Simulation summary

LDA predicts that a sheet of NbTe2 (P-6m2) (1 layer) has an electronic DOS in a window of about ±0.2 eV centered on the Fermi energy of 1.038 states/eV per atom. HSE06 gives a (111)-oriented surface of CrSc$_2$H$_6$ (Fm$\bar{3}$m) (3.7 Å film) an E$_{surf}$ of 1.02 J m⁻². LDA predicts that a neutral Si vacancy (site 4 of 12) in GeSi12C3 (P1) (32-atom cell, from the pure elements) (remark: doubtful: it includes the strain energy of another functional's geometry) has a ΔE$_f$ of 1.19 eV. r2SCAN predicts that a neutral barium-site vacancy (site 2 of 2) in WIn$_2$Ba$_3$O$_9$ (P$\bar{3}$m1) (45-atom cell, from the pure elements) has a ΔE$_f$ of 8.87 eV. r2SCAN gives a (100)-oriented surface of Zr$_3$Mg (Pmmn) (10.3 Å film) a work function φ of 4.08 eV. rev-vdW-DF2 predicts that a cobalt substitutional on ruthenium (site 2 of 2) in Ru$_2$Si (Pnma) (1 in 16) has an electronic DOS in a window of about ±0.4 eV centered on the Fermi energy of 0.803 states/eV per atom. PBEsol gives a film, in (001) orientation, of RuY$_3$Ba (about 13 Å thick (on the ordered crystal's own axes), with Sr for the outermost Ba) a calculated band gap of 0.00 eV. PBEsol gives ordered Hf$_{0.5}$Ti$_{1.5}$Cu (P4mm) an E$_f$ of -0.12 eV/atom. PBEsol predicts that a zinc substitutional on silver (site 3 of 4) in InCu$_3$Ag$_2$ (P3m1) (1 in 16) has a length of lattice vector a of 2.850 Å, a lattice constant c of 25.86 Å, a mean dopant–neighbour distance over the 12 closest atoms of 2.777 Å and an atomic volume change ΔΩ/Ω$_0$ of -0.201 %. PET-OMat-S (machine-learned potential) predicts that ordered RhIn$_{0.2}$Al$_{0.8}$ (P4/mmm) (remark: without LO-TO splitting) has a highest optical phonon frequency at Γ of 389 cm-1. MACE-MPA-0 (machine-learned potential) gives IrNb$_2$HfO$_8$ (Cmmm) a G$_{VRH}$ of 78.80 GPa, a Hill-averaged Young's modulus of 212.6 GPa, a Poisson's ratio from the Hill-averaged bulk and shear moduli of 0.349, a polycrystalline longitudinal sound velocity of 6.585 km s⁻¹, a polycrystalline transverse sound velocity of 3.173 km s⁻¹ and a Debye temperature derived from elastic moduli of 462.5 K. PBEsol gives a neutral zinc-site vacancy (site 3 of 4) in Zn$_4$Cd$_3$O$_7$ (R3m) (42-atom cell) (remark: doubtful: the moment doesn't fit the electron count, so bands are partly filled on this k-mesh) a total magnetic moment per cell of 1.837 μB and a largest atomic spin magnetic moment of 0.302 μB.